Relaxed structures from a DFT study of interstitial H at the (110) twin boundary in monoclinic HfO2

They can include metastable forms and reference structures, such as a clean host or a free molecule. Learned potentials proposed many of the starting structures, and made any amorphous part.

A periodic cell (HHf108O216, charge -1), relaxed in r2SCAN:
325
Lattice="9.7484 7.2311 0 -6.1364 7.2311 0 0 0 32.7046" pbc="T T T"
O -2.257 8.069 0.004
O 3.042 8.069 0.004
O 8.334 8.066 0.006
Hf -3.903 6.667 0.089
Hf 1.396 6.667 0.086
Hf 6.69 6.668 0.088
O 1.191 1.122 0.348
O 0.354 8.354 0.345
O 5.645 8.353 0.349
O -0.101 6.236 1.71
O 5.193 6.235 1.712
O -2.763 6.284 1.74
O 2.535 6.301 1.744
O 7.828 6.292 1.746
O 4.347 13.465 1.711
Hf -0.417 0.768 1.833
Hf -1.255 8.001 1.82
Hf 4.038 8 1.829
O 2.347 3.206 1.878
O 1.503 10.437 1.884
O 6.795 10.433 1.882
Hf -1.371 4.567 2.05
Hf 3.929 4.569 2.048
O -0.273 2.847 2.05
O -1.108 10.081 2.052
O 4.182 10.076 2.057
Hf 3.086 11.798 2.058
O 1.184 1.026 3.225
O 0.34 8.257 3.233
O 5.638 8.252 3.232
Hf -3.973 6.504 3.468
Hf 1.327 6.506 3.462
Hf 6.626 6.504 3.463
Hf 1.298 3.038 3.614
O -2.282 7.809 3.626
Hf 0.46 10.269 3.625
Hf 5.748 10.264 3.623
O 3.02 7.811 3.655
O 8.321 7.797 3.66
O -2.549 4.742 3.839
O 0.081 4.764 3.789
O 2.748 4.766 3.831
O 5.376 4.764 3.796
O 1.909 11.982 3.846
O 4.532 11.993 3.795
O 2.562 2.643 5.242
O -0.085 2.565 5.283
O -0.93 9.809 5.287
O 4.36 9.806 5.298
O 7.006 9.835 5.257
O 1.714 9.853 5.274
Hf -1.295 4.322 5.522
Hf 3.992 4.336 5.521
O -3.877 6.845 5.451
O 6.716 6.848 5.46
O 1.41 6.87 5.457
Hf 3.172 11.587 5.547
Hf -2.167 8.115 5.653
Hf 3.099 8.135 5.689
Hf 8.404 8.123 5.701
O -1.236 6.333 5.93
O 4.051 6.351 5.934
O 3.234 13.592 5.959
O 0.429 4.585 6.749
O 5.703 4.581 6.765
O 4.877 11.817 6.781
Hf 1.348 2.797 7.029
Hf 0.498 10.022 7.04
Hf 5.805 10.032 7.045
Hf 0.437 6.594 7.243
Hf 5.74 6.589 7.233
O -2.182 3.955 7.303
O 3.063 4.032 7.313
Hf -4.815 6.636 7.301
O -3.365 8.335 7.346
O 2.215 11.274 7.313
O 0.06 1.156 7.434
O -0.77 8.352 7.421
O 4.523 8.352 7.43
O 1.875 8.312 7.475
O 7.171 8.283 7.476
O -3.486 5.932 8.777
O -0.921 6.102 8.92
O 1.711 6.149 8.887
O 4.351 6.105 8.926
O 6.997 6.145 8.896
O 3.518 13.371 8.918
O 0.517 10.435 9.049
O 1.352 3.184 9.057
Hf -2.264 7.855 9.109
Hf 3.139 7.874 9.133
O 5.855 10.361 9.059
H -4.368 7.822 9.2
Hf 8.423 7.869 9.156
Hf -2.178 4.42 9.325
Hf 3.069 4.429 9.33
Hf 2.248 11.678 9.329
O -1.25 2.623 9.589
O -2.172 9.853 9.611
O 3.175 9.887 9.578
O -0.481 8.115 10.389
O 4.782 8.106 10.451
Hf -4.756 6.433 10.594
O 0.177 0.85 10.7
Hf 0.465 6.345 10.663
Hf 5.755 6.333 10.673
Hf -0.421 10.099 10.824
Hf 4.889 10.15 10.83
Hf 0.414 2.879 10.855
O 2.147 7.615 10.893
O 7.372 7.643 10.885
O -2.987 7.458 10.969
O 3.694 11.914 11.026
O -3.411 4.592 11.085
O 1.87 4.614 11.096
O 4.511 4.643 11.052
O -0.77 4.654 11.07
O 1.032 11.845 11.087
O 1.693 2.478 12.527
O 0.839 9.711 12.508
O 6.123 9.718 12.527
O -0.963 2.513 12.602
O -1.784 9.697 12.566
O 3.502 9.713 12.556
Hf -2.184 4.21 12.742
Hf 3.13 4.191 12.735
O -4.689 6.646 12.708
O 5.879 6.628 12.708
O 0.566 6.656 12.704
Hf 2.3 11.441 12.72
Hf -3.014 7.939 12.926
Hf 2.267 7.959 12.888
Hf 7.574 7.962 12.875
O 3.257 6.209 13.109
O 2.424 13.447 13.107
O -2.03 6.193 13.181
Hf 0.506 2.67 14.321
O 4.688 4.376 14.32
Hf -0.327 9.897 14.301
Hf 4.96 9.898 14.31
O 3.847 11.611 14.32
O -0.612 4.377 14.381
O -3.229 4.051 14.479
O 2.075 4.052 14.472
Hf -0.431 6.456 14.541
Hf 4.859 6.46 14.52
O 1.24 11.275 14.456
Hf 4.03 13.696 14.505
O -0.741 0.991 14.633
O -4.227 8.178 14.623
O 1.073 8.173 14.604
O 3.707 8.224 14.63
O 6.371 8.168 14.588
O -1.586 8.227 14.65
O -2.039 6.124 16.034
O 3.252 6.119 16.004
O 2.407 13.348 15.999
O -4.735 6.41 16.35
O 5.854 6.411 16.343
Hf -3.086 7.805 16.275
Hf 2.213 7.805 16.263
Hf 7.505 7.803 16.251
O 1.035 2.749 16.378
Hf -2.619 4.171 16.409
Hf 2.662 4.176 16.416
O 0.57 6.411 16.359
O 0.19 9.982 16.363
O 5.496 9.962 16.371
Hf 1.823 11.408 16.403
O -1.573 2.486 16.71
O -2.423 9.727 16.714
O 2.878 9.726 16.699
O -3.768 4.554 18.074
O -1.134 4.615 18.075
O 1.525 4.559 18.084
O 4.157 4.621 18.068
O 0.683 11.788 18.074
O 3.315 11.848 18.064
Hf 0.018 2.852 18.177
O -3.576 7.639 18.241
O 1.725 7.639 18.235
O 7.025 7.627 18.227
Hf -0.824 10.087 18.168
Hf 4.473 10.086 18.167
Hf -5.171 6.285 18.391
Hf 0.125 6.288 18.399
Hf 5.421 6.288 18.391
O -0.105 0.783 18.471
O -0.95 8.017 18.463
O 4.347 8.016 18.461
O -1.597 2.596 19.587
O -2.434 9.831 19.588
O 2.861 9.83 19.583
Hf -2.571 4.35 19.795
Hf 2.726 4.351 19.799
Hf 1.883 11.581 19.793
O 1.023 3.062 20.012
Hf -2.538 7.82 19.967
Hf 2.758 7.821 19.965
Hf 8.051 7.816 19.962
O 0.181 10.293 20.007
O 5.475 10.293 20.007
O -3.99 6.095 20.195
O -1.329 6.083 20.162
O 1.304 6.1 20.197
O 3.967 6.082 20.161
O 6.598 6.098 20.193
O 3.125 13.309 20.161
O -3.808 8.233 21.618
O 1.487 8.234 21.618
O 6.781 8.232 21.617
O -0.317 1.049 21.654
O -1.158 8.282 21.656
O 4.137 8.282 21.654
O -2.659 3.983 21.803
O 2.635 3.984 21.806
O 1.795 11.214 21.802
Hf -5.249 6.514 21.862
Hf 0.046 6.515 21.865
Hf 5.341 6.515 21.862
Hf 0.94 2.726 22.029
Hf 0.1 9.959 22.026
Hf 5.395 9.958 22.026
O -0.007 4.505 22.303
O 5.289 4.506 22.302
O 4.448 11.736 22.303
O -1.675 6.267 23.115
O 3.62 6.268 23.115
O 2.778 13.497 23.114
Hf -2.605 8.054 23.386
Hf 2.691 8.054 23.385
Hf 7.986 8.053 23.384
Hf -1.71 4.261 23.579
Hf 3.586 4.261 23.58
Hf 2.744 11.492 23.578
O -4.326 6.819 23.657
O 0.969 6.82 23.658
O 6.264 6.819 23.657
O -0.496 2.494 23.782
O 2.152 2.539 23.825
O -1.338 9.726 23.782
O 3.957 9.726 23.782
O 1.311 9.771 23.824
O 6.606 9.771 23.824
O -2.982 4.696 25.231
O 2.313 4.697 25.231
O 1.472 11.927 25.231
O -0.333 4.742 25.276
O 4.962 4.742 25.276
O 4.12 11.973 25.275
O -2.64 7.648 25.399
O 2.655 7.648 25.399
O 7.95 7.648 25.398
Hf 0.879 2.975 25.474
Hf 0.038 10.207 25.473
Hf 5.333 10.206 25.473
Hf -4.362 6.413 25.668
Hf 0.934 6.414 25.669
Hf 6.229 6.414 25.668
O 0.846 0.969 25.942
O 0.004 8.2 25.942
O 5.299 8.2 25.941
O -0.821 2.731 26.757
O -1.663 9.963 26.756
O 3.633 9.963 26.756
Hf -1.769 4.51 27.025
Hf 3.526 4.51 27.026
Hf 2.684 11.741 27.026
O 1.832 3.251 27.249
Hf -1.716 7.952 27.19
Hf 3.579 7.952 27.19
Hf 8.874 7.952 27.19
O 0.991 10.482 27.25
O 6.286 10.482 27.249
O -3.158 6.234 27.438
O -0.513 6.187 27.403
O 2.137 6.234 27.438
O 4.782 6.187 27.403
O 7.432 6.234 27.438
O 3.94 13.418 27.403
O 0.499 1.152 28.898
O -2.974 8.367 28.861
O -0.343 8.384 28.897
O 2.32 8.368 28.861
O 4.952 8.384 28.896
O 7.616 8.366 28.861
O -1.853 4.178 29.046
O 3.442 4.178 29.046
O 2.6 11.409 29.047
Hf -4.427 6.648 29.09
Hf 0.868 6.648 29.09
Hf 6.163 6.648 29.09
Hf 1.741 2.886 29.254
Hf 0.9 10.118 29.255
Hf 6.194 10.117 29.254
O 0.763 4.638 29.468
O 6.058 4.638 29.469
O 5.216 11.869 29.469
O -0.721 6.453 30.604
O 4.575 6.453 30.603
O 3.733 13.683 30.605
Hf -1.799 8.18 30.661
Hf 3.497 8.18 30.661
Hf 8.791 8.179 30.663
O -3.397 6.832 30.825
O 1.898 6.832 30.823
O 7.192 6.832 30.825
Hf -0.846 4.381 30.883
Hf 4.449 4.381 30.883
Hf 3.607 11.611 30.885
O 0.308 2.617 30.985
O 2.943 2.679 30.969
O -0.533 9.848 30.986
O 4.763 9.848 30.986
O 2.102 9.91 30.97
O 7.397 9.908 30.968
O 0.754 4.743 32.343
O 6.049 4.743 32.344
O 5.208 11.972 32.344
Hf 1.8 3.059 32.633
Hf 0.962 10.293 32.636
Hf 6.256 10.29 32.634
O -1.854 4.468 32.69
O 3.438 4.478 32.689
O 2.599 11.703 32.693

A periodic cell (HHf108O216, charge -1), relaxed in r2SCAN:
325
Lattice="9.7484 7.2311 0 -6.1364 7.2311 0 0 0 32.7046" pbc="T T T"
O 0.493 4.562 1.271
O 5.787 4.561 1.273
O 4.947 11.79 1.273
Hf 1.548 2.879 1.589
O -2.131 4.347 1.594
O 3.161 4.354 1.592
O -2.414 7.837 1.612
O 2.884 7.838 1.609
O 8.176 7.835 1.611
Hf 0.711 10.112 1.592
Hf 6.005 10.111 1.59
O 2.323 11.577 1.596
Hf -4.068 6.453 1.722
Hf 1.228 6.455 1.714
Hf 6.522 6.455 1.716
O 1.033 0.913 1.957
O 0.195 8.146 1.957
O 5.487 8.145 1.96
O -0.275 6.064 3.337
O 5.02 6.063 3.336
O 4.174 13.294 3.337
O -2.93 6.105 3.384
O 2.366 6.117 3.379
O 7.659 6.107 3.381
Hf -1.423 7.826 3.432
Hf 3.871 7.825 3.433
Hf 9.164 7.824 3.436
O -0.359 2.696 3.547
O 2.249 2.963 3.5
O 1.405 10.193 3.506
O 6.697 10.191 3.505
Hf -1.532 4.386 3.648
Hf 3.768 4.388 3.641
O -1.196 9.93 3.554
O 4.093 9.925 3.56
Hf 2.925 11.618 3.655
O 0.999 0.849 4.846
O 0.159 8.078 4.855
O 5.452 8.073 4.853
Hf -4.137 6.339 5.092
Hf 1.159 6.333 5.077
Hf 6.456 6.334 5.079
Hf 1.156 2.856 5.221
O -2.456 7.673 5.236
Hf 0.315 10.088 5.231
Hf 5.605 10.084 5.231
O 2.842 7.665 5.254
O 8.138 7.657 5.254
O -2.699 4.556 5.441
O -0.072 4.564 5.383
O 2.598 4.58 5.427
O 5.221 4.568 5.391
O 1.757 11.793 5.444
O 4.38 11.797 5.389
O -0.237 2.387 6.884
O 2.405 2.472 6.854
O -1.087 9.635 6.893
O 4.207 9.623 6.896
O 1.557 9.67 6.877
O 6.85 9.655 6.862
Hf -1.449 4.141 7.135
Hf 3.837 4.158 7.127
O -4.014 6.685 7.062
O 1.271 6.68 7.065
O 6.565 6.664 7.07
Hf 3.023 11.411 7.156
Hf -2.334 7.937 7.283
Hf 8.246 7.949 7.305
Hf 2.948 7.959 7.293
O -1.376 6.153 7.518
O 3.909 6.178 7.522
O 3.08 13.422 7.524
O 0.276 4.409 8.352
O 5.546 4.402 8.375
O 4.719 11.629 8.383
Hf 1.188 2.612 8.635
Hf 0.341 9.843 8.636
Hf 5.651 9.857 8.649
Hf 0.288 6.408 8.843
Hf 5.586 6.413 8.84
O -2.32 3.744 8.916
O 2.903 3.87 8.917
Hf -4.979 6.465 8.904
O 2.055 11.084 8.915
O -0.122 0.99 9.046
O -3.551 8.199 8.991
O -0.925 8.168 9.019
O 4.366 8.172 9.039
O 1.72 8.13 9.079
O 7.01 8.098 9.088
O -3.571 5.76 10.303
O -1.043 5.914 10.53
O 4.201 5.92 10.535
O 1.566 5.976 10.497
O 6.839 5.966 10.505
O 3.333 13.128 10.465
O 1.194 3.014 10.66
Hf -2.384 7.67 10.693
Hf 2.982 7.689 10.735
Hf 8.289 7.677 10.746
O 0.356 10.249 10.653
O 5.674 10.227 10.667
Hf -2.337 4.237 10.943
Hf 2.912 4.251 10.93
Hf 2.08 11.487 10.938
O -1.425 2.426 11.224
O -2.312 9.688 11.207
O 3.009 9.689 11.186
Hf -4.856 6.158 12.003
O -0.644 7.933 12.03
O 4.649 7.932 12.035
O 0.131 0.673 12.185
Hf 0.306 6.163 12.267
Hf 5.602 6.153 12.274
Hf 0.257 2.696 12.441
Hf -0.585 9.927 12.417
Hf 4.713 9.964 12.43
O -3.23 7.33 12.531
O 2 7.421 12.516
O 7.268 7.421 12.516
O 3.508 11.725 12.631
O -3.603 4.43 12.71
O 1.7 4.432 12.71
O -0.941 4.478 12.695
O 4.341 4.476 12.672
O 0.848 11.675 12.707
H -5.704 7.271 13.871
O 1.526 2.273 14.13
O 0.674 9.535 14.116
O 5.955 9.531 14.13
O -1.124 2.286 14.204
O -5.053 6.622 14.219
O -1.949 9.518 14.164
O 3.336 9.528 14.181
Hf -2.346 4.013 14.339
Hf 2.962 4.028 14.338
O 0.346 6.507 14.313
O 5.657 6.49 14.315
Hf 2.137 11.274 14.312
Hf -3.172 7.831 14.493
Hf 2.066 7.795 14.505
Hf 7.348 7.789 14.502
O -2.324 6.016 14.796
O 3.035 6.027 14.755
O 2.205 13.274 14.768
Hf 0.32 2.488 15.92
O -0.74 4.222 15.89
O 4.556 4.218 15.874
Hf -0.498 9.725 15.904
Hf 4.774 9.716 15.912
O 3.738 11.478 15.873
O 1.942 3.798 16.094
Hf -0.65 6.287 16.139
Hf 4.653 6.288 16.138
O 1.121 11.044 16.087
O 6.396 11.026 16.105
O -4.436 7.922 16.215
O 0.864 7.993 16.234
O 6.147 7.991 16.234
Hf 3.766 13.51 16.24
O -1.793 8.068 16.257
O 3.496 8.053 16.263
O 8.786 8.062 16.298
O -2.25 5.928 17.636
O 3.047 5.912 17.617
O 2.201 13.158 17.635
Hf -3.298 7.608 17.887
Hf 2.006 7.599 17.883
Hf 7.28 7.626 17.892
O 0.788 2.565 17.985
O -4.942 6.19 18
O 0.355 6.209 17.96
O 5.651 6.207 17.967
O -0.067 9.835 17.979
O 5.23 9.818 17.992
Hf -2.874 3.993 18.062
Hf 2.428 3.982 18.056
Hf 1.575 11.208 18.058
O -2.666 9.528 18.348
O 2.622 9.533 18.344
O -1.832 2.309 18.358
O -1.376 4.429 19.699
O 1.278 4.362 19.712
O 3.914 4.43 19.694
O 0.435 11.599 19.721
O 5.733 11.598 19.729
O 3.072 11.662 19.698
Hf -0.222 2.663 19.802
Hf -1.066 9.898 19.802
Hf 4.229 9.897 19.804
O -3.804 7.44 19.86
O 1.494 7.436 19.85
O 6.782 7.446 19.859
Hf -0.111 6.098 20.014
Hf 5.185 6.097 20.02
O -0.346 0.591 20.08
O -1.183 7.827 20.077
O 4.105 7.824 20.071
Hf 4.345 13.324 20.051
O -1.828 2.407 21.218
O -2.671 9.641 21.214
O 2.619 9.637 21.212
Hf -2.807 4.157 21.438
Hf 2.482 4.16 21.432
Hf 1.641 11.389 21.435
O 0.785 2.865 21.636
Hf -2.776 7.63 21.596
Hf 2.516 7.626 21.592
Hf 7.812 7.628 21.598
O -0.058 10.096 21.638
O 5.237 10.095 21.639
O -4.228 5.91 21.834
O -1.567 5.894 21.782
O 1.062 5.91 21.816
O 3.728 5.892 21.781
O 6.359 5.911 21.821
O 2.887 13.122 21.789
O -4.047 8.044 23.246
O 1.247 8.04 23.242
O 6.542 8.042 23.245
O -0.556 0.857 23.28
O -1.397 8.089 23.279
O 3.897 8.088 23.277
O -2.903 3.793 23.437
O 2.391 3.796 23.434
O 1.551 11.026 23.436
Hf -0.195 6.323 23.492
Hf 5.1 6.323 23.494
Hf 4.259 13.555 23.504
Hf 0.7 2.534 23.661
Hf -0.142 9.765 23.662
Hf 5.152 9.764 23.662
O -0.25 4.313 23.922
O 5.045 4.313 23.924
O 4.204 11.544 23.927
O -1.916 6.075 24.738
O 3.379 6.074 24.738
O 2.537 13.306 24.742
Hf -2.844 7.862 25.017
Hf 2.449 7.861 25.015
Hf 7.744 7.862 25.018
Hf -1.948 4.069 25.214
Hf 3.346 4.069 25.212
Hf 2.505 11.299 25.215
O -4.566 6.629 25.288
O 0.727 6.628 25.283
O 6.022 6.628 25.284
O -0.735 2.303 25.405
O -1.577 9.534 25.405
O 3.717 9.532 25.405
O 1.913 2.348 25.452
O 1.071 9.578 25.452
O 6.366 9.578 25.454
O -3.222 4.505 26.858
O -0.573 4.55 26.898
O 2.072 4.504 26.858
O 4.721 4.55 26.898
O 1.231 11.735 26.858
O 3.88 11.781 26.899
O -2.88 7.454 27.025
O 2.415 7.453 27.023
O 7.709 7.454 27.025
Hf 0.64 2.783 27.108
Hf -0.201 10.014 27.108
Hf 5.093 10.014 27.108
Hf -4.602 6.22 27.302
Hf 0.692 6.221 27.298
Hf 5.987 6.22 27.299
O 0.607 0.778 27.569
O -0.235 8.009 27.569
O 5.06 8.008 27.569
O -1.07 2.538 28.371
O -1.911 9.769 28.371
O 3.383 9.768 28.37
Hf -2.013 4.316 28.658
Hf 3.282 4.317 28.657
Hf 2.44 11.547 28.659
Hf -1.958 7.761 28.82
Hf 3.336 7.761 28.818
Hf 8.632 7.761 28.82
O 1.582 3.067 28.883
O 0.74 10.299 28.884
O 6.035 10.299 28.883
O -0.754 5.994 29.024
O 4.541 5.993 29.024
O 3.7 13.225 29.026
O -3.396 6.043 29.066
O 1.898 6.042 29.064
O 7.193 6.042 29.064
O 0.257 0.971 30.517
O -3.219 8.185 30.482
O -0.584 8.202 30.516
O 2.075 8.186 30.48
O 4.71 8.202 30.515
O 7.37 8.185 30.481
O -2.087 3.97 30.674
O 3.208 3.97 30.673
Hf -4.671 6.456 30.72
Hf 0.623 6.457 30.716
Hf 5.918 6.457 30.717
O 2.367 11.201 30.674
Hf 1.502 2.693 30.897
Hf 0.661 9.924 30.898
Hf 5.956 9.924 30.897
O 0.53 4.447 31.1
O 5.825 4.447 31.101
O 4.984 11.678 31.102
O -0.977 6.255 32.181
O 4.319 6.255 32.18
O 3.476 13.485 32.181
Hf -2.032 7.992 32.277
Hf 3.264 7.993 32.274
Hf 8.559 7.992 32.276
O -3.641 6.65 32.445
O 1.656 6.651 32.441
O 6.949 6.65 32.442
Hf -1.091 4.194 32.511
Hf 4.204 4.194 32.511
Hf 3.363 11.424 32.514
O 0.066 2.428 32.619
O 2.698 2.49 32.626
O -0.775 9.659 32.619
O 1.857 9.721 32.625
O 4.521 9.658 32.619
O 7.152 9.72 32.624

A periodic cell (HHf108O216, charge -1), relaxed in r2SCAN:
325
Lattice="9.7484 7.2311 0 -6.1364 7.2311 0 0 0 32.7046" pbc="T T T"
O 0.625 4.583 1.244
O 5.918 4.58 1.241
O 5.074 11.816 1.242
Hf 1.666 2.896 1.5
Hf 0.826 10.126 1.495
Hf 6.114 10.13 1.5
O -1.985 4.296 1.586
O 3.314 4.289 1.586
O -2.444 7.947 1.604
O 2.85 7.948 1.604
O 8.147 7.942 1.603
O 2.47 11.523 1.582
Hf -4.078 6.524 1.652
Hf 1.217 6.527 1.651
Hf 6.511 6.523 1.65
O 1.009 0.976 1.946
O 0.167 8.207 1.947
O 5.463 8.207 1.945
O -2.939 6.143 3.318
O -0.278 6.081 3.304
O 2.357 6.141 3.317
O 5.017 6.08 3.303
O 7.651 6.141 3.317
O 4.176 13.312 3.304
Hf -1.433 7.845 3.409
Hf 3.862 7.845 3.407
Hf 9.157 7.844 3.409
O 2.151 3.066 3.47
O 1.309 10.298 3.467
O 6.605 10.298 3.469
Hf -1.543 4.414 3.633
Hf 3.752 4.413 3.633
Hf 2.91 11.644 3.629
O -0.469 2.684 3.695
O -1.312 9.914 3.699
O 3.985 9.915 3.693
O 1.017 0.871 4.822
O 0.177 8.102 4.821
O 5.471 8.102 4.82
Hf -4.142 6.349 5.035
Hf 1.153 6.349 5.034
Hf 6.448 6.349 5.034
Hf 1.118 2.881 5.202
O -2.441 7.639 5.245
O 2.854 7.639 5.244
O 8.149 7.639 5.244
Hf 0.278 10.113 5.2
Hf 5.572 10.112 5.201
O -2.724 4.602 5.431
O -0.092 4.618 5.395
O 2.571 4.602 5.432
O 5.203 4.619 5.395
O 1.73 11.832 5.43
O 4.362 11.849 5.395
O -0.263 2.419 6.889
O 2.388 2.467 6.854
O -1.104 9.651 6.888
O 1.546 9.698 6.853
O 4.191 9.65 6.888
O 6.841 9.698 6.853
O -4.056 6.716 7.041
O 1.239 6.716 7.04
O 6.534 6.716 7.04
Hf -1.467 4.185 7.102
Hf 3.828 4.185 7.101
Hf 2.987 11.416 7.1
Hf -2.362 7.975 7.265
Hf 2.933 7.975 7.264
Hf 8.228 7.974 7.265
O -1.415 6.195 7.537
O 3.88 6.195 7.536
O 3.039 13.426 7.536
O 0.253 4.434 8.349
O 5.548 4.434 8.349
O 4.706 11.665 8.349
Hf 1.182 2.646 8.622
Hf 0.34 9.878 8.621
Hf 5.635 9.878 8.622
Hf -5.01 6.44 8.816
Hf 0.286 6.44 8.816
Hf 5.58 6.44 8.815
O -2.392 3.881 8.893
O 2.903 3.881 8.893
O 2.061 11.113 8.892
O -0.087 0.975 9.015
O -0.928 8.207 9.015
O 4.367 8.207 9.015
O -3.577 8.161 9.06
O 1.718 8.161 9.059
O 7.013 8.161 9.059
O -3.738 6.005 10.466
O -1.092 5.959 10.509
O 1.557 6.004 10.466
O 4.203 5.959 10.509
O 6.852 6.005 10.466
O 3.361 13.19 10.509
O 1.213 3.054 10.633
O 0.372 10.285 10.632
O 5.667 10.285 10.633
Hf -2.306 7.726 10.711
Hf 2.99 7.726 10.711
Hf 8.284 7.726 10.711
Hf -2.36 4.288 10.906
Hf 2.934 4.289 10.905
Hf 2.093 11.52 10.905
O -1.432 2.501 11.176
O -2.274 9.732 11.177
O 3.021 9.732 11.177
O 0.239 0.74 11.986
O -0.602 7.971 11.985
O 4.692 7.971 11.986
Hf -4.952 6.191 12.262
Hf 0.342 6.191 12.261
Hf 5.637 6.191 12.261
Hf 0.288 2.749 12.426
Hf -0.553 9.98 12.425
Hf 4.742 9.981 12.427
O -3.256 7.447 12.487
O 2.039 7.447 12.486
O 7.333 7.448 12.486
O -0.917 4.515 12.636
O 4.378 4.516 12.637
O 3.537 11.747 12.636
O -3.567 4.467 12.673
O 1.728 4.467 12.673
O 0.887 11.699 12.672
O -1.087 2.313 14.128
O 1.546 2.33 14.095
O -1.928 9.544 14.129
O 3.367 9.545 14.129
O 0.705 9.562 14.092
O 5.999 9.564 14.094
Hf -2.297 4.052 14.328
Hf 2.999 4.052 14.325
O -4.878 6.531 14.281
O 0.416 6.533 14.279
O 5.712 6.531 14.28
Hf 2.158 11.285 14.325
Hf -3.175 7.816 14.495
Hf 2.12 7.818 14.493
Hf 7.416 7.817 14.493
O -2.202 6.062 14.709
O 3.093 6.063 14.708
O 2.254 13.295 14.707
O -0.697 4.254 15.811
O 4.593 4.253 15.818
O 3.753 11.485 15.816
Hf 0.364 2.521 15.893
Hf -0.478 9.75 15.89
Hf 4.818 9.753 15.896
O 1.974 3.858 16.059
Hf -0.588 6.319 16.118
Hf 4.706 6.321 16.115
O 1.13 11.089 16.057
O 6.428 11.088 16.064
Hf 3.867 13.55 16.121
O -4.379 8.019 16.216
O 0.916 8.022 16.212
O 6.211 8.026 16.212
O -1.745 8.084 16.224
O 3.55 8.087 16.226
O 8.848 8.085 16.222
O -2.184 5.951 17.581
O 3.112 5.957 17.585
O 2.271 13.186 17.574
O 0.789 2.649 17.941
O -4.865 6.202 17.927
O 0.427 6.209 17.921
O 5.73 6.201 17.909
Hf -3.237 7.63 17.88
Hf 2.057 7.638 17.877
Hf 7.358 7.638 17.873
O -0.053 9.877 17.937
O 5.234 9.888 17.945
Hf -2.863 4.04 18.043
Hf 2.443 4.035 18.032
Hf 1.596 11.274 18.031
O -1.815 2.356 18.28
O -2.659 9.573 18.288
O 2.632 9.585 18.293
O 3.94 4.451 19.634
O 1.301 4.403 19.69
O -1.36 4.463 19.658
O 0.452 11.635 19.688
O 5.746 11.629 19.707
O 3.089 11.705 19.65
Hf -0.211 2.699 19.764
O -3.815 7.504 19.826
O 1.481 7.498 19.82
O 6.77 7.516 19.807
Hf -1.045 9.926 19.759
Hf 4.235 9.942 19.774
O -0.366 0.613 19.964
Hf -0.092 6.126 19.987
Hf 5.192 6.138 19.966
O -1.207 7.839 19.969
O 4.088 7.857 19.965
Hf 4.362 13.363 19.998
O -1.821 2.438 21.155
O -2.638 9.674 21.176
O 2.635 9.681 21.178
Hf -2.798 4.185 21.427
Hf 2.51 4.19 21.397
Hf 1.644 11.435 21.403
O 0.806 2.881 21.589
Hf -2.754 7.66 21.559
Hf 2.544 7.654 21.551
Hf 7.822 7.663 21.555
O -0.02 10.097 21.579
O 5.224 10.139 21.62
O -1.54 5.936 21.736
O 3.749 5.914 21.696
O 6.366 5.976 21.729
O 2.924 13.172 21.741
O 1.086 5.946 21.773
O -4.202 5.959 21.786
O -0.526 0.915 23.224
O 3.989 8.004 23.208
O -4.005 8.092 23.209
O -1.363 8.13 23.235
O 1.283 8.081 23.176
O 6.587 8.066 23.21
O -2.872 3.802 23.397
O 2.387 3.859 23.395
O 1.385 11.321 23.4
Hf 5.172 6.318 23.467
Hf -0.149 6.369 23.466
Hf 4.311 13.625 23.484
Hf 0.734 2.577 23.626
Hf -0.108 9.814 23.614
Hf 5.096 9.78 23.643
H 3.022 9.888 23.684
O 4.982 4.307 23.814
O -0.225 4.352 23.871
O 4.393 11.664 24.02
O -1.873 6.115 24.701
O 3.442 6.119 24.727
O 2.616 13.347 24.697
Hf 2.542 7.969 24.931
Hf -2.783 7.913 24.985
Hf 7.804 7.894 24.963
Hf 2.622 11.263 25.051
Hf -1.908 4.093 25.157
Hf 3.384 4.12 25.162
O 6.1 6.637 25.248
O 0.808 6.678 25.23
O -4.513 6.734 25.273
O -0.664 2.34 25.374
O 1.975 2.401 25.412
O -1.509 9.58 25.377
O 1.136 9.609 25.363
O 6.449 9.611 25.42
O 3.877 9.475 25.593
O 2.143 4.547 26.835
O -3.138 4.553 26.832
O 1.325 11.733 26.799
O -0.497 4.595 26.864
O 4.797 4.588 26.859
O 3.968 11.819 26.887
O -2.794 7.503 26.995
O 2.498 7.512 26.981
O 7.805 7.483 26.983
Hf -0.11 10.065 27.048
Hf 0.712 2.831 27.068
Hf 5.203 10.053 27.083
Hf 0.789 6.276 27.238
Hf 6.087 6.243 27.256
Hf -4.527 6.258 27.263
O -0.151 8.055 27.522
O 0.693 0.825 27.552
O 5.195 8.033 27.601
O -0.968 2.585 28.364
O -1.796 9.821 28.365
O 3.522 9.814 28.419
Hf -1.912 4.372 28.616
Hf 3.376 4.362 28.61
Hf 2.546 11.583 28.576
O 1.69 3.091 28.842
Hf -1.86 7.808 28.771
Hf 3.439 7.8 28.758
Hf 8.722 7.797 28.769
O 0.86 10.311 28.829
O 6.171 10.334 28.869
O -0.655 6.046 29.001
O 4.636 6.018 29.01
O -3.305 6.087 29.033
O 1.989 6.084 29.023
O 7.288 6.072 29.025
O 3.793 13.27 29.007
O 0.353 0.996 30.505
O -3.114 8.215 30.457
O -0.483 8.227 30.5
O 2.184 8.205 30.456
O 4.813 8.217 30.52
O 7.476 8.207 30.457
O 3.29 4.043 30.644
O 2.447 11.282 30.638
O -1.996 4.055 30.655
Hf -4.566 6.5 30.675
Hf 0.736 6.502 30.67
Hf 6.027 6.494 30.671
Hf 1.598 2.739 30.836
Hf 0.767 9.974 30.825
Hf 6.054 9.969 30.843
O 0.616 4.491 31.062
O 5.906 4.483 31.06
O 5.068 11.721 31.068
Hf -1.934 8.031 32.246
Hf 3.362 8.028 32.242
Hf 8.653 8.03 32.247
O -0.823 6.32 32.259
O 4.47 6.309 32.26
O 3.626 13.548 32.255
O -3.51 6.661 32.41
O 1.787 6.657 32.41
O 7.081 6.655 32.409
O 2.806 2.525 32.547
Hf -0.982 4.237 32.47
Hf 4.311 4.231 32.467
O 1.966 9.755 32.542
Hf 3.464 11.465 32.457
O 0.169 2.471 32.581
O -0.671 9.699 32.58
O 4.618 9.703 32.585
O 7.261 9.756 32.551
